Calculated properties

PET-MAD-S 1.6 (machine-learned potential) gives the (110) surface of 3C-SiC (F-43m) (4.6 Å film, hydrogen-capped) a surface energy relative to the bulk and H2 molecules of 0.083 J/m².
DFT-r2SCAN gives rock-salt MgS a hole mass (harmonic mean over directions) of 0.527 m_e and a highest zone-centre vibration of the computed cell of 309.5 cm⁻¹.